{"formula": "bare GeO2 rutile (110)", "case": "etch step Cl2(g) → Cl (on 1 Ge) + Cl (on 1 O) (Cl2 breaking its Cl-Cl bond), simulation box with 1.07 nm² in-plane area", "xc": "r2SCAN+rVV10", "remark": "sensitive to the slab's thickness; charges from the smooth valence density", "transition-state Bader charge q of the reacting germanium atom [e]": 2.45, "transition-state Bader charge q of the reacting oxygen atom [e]": -1.21}